Computed values

tetragonal FeNi₂ (I4₁/amd) by r2SCAN meta-GGA -> calculated electronic band gap 0.00 eV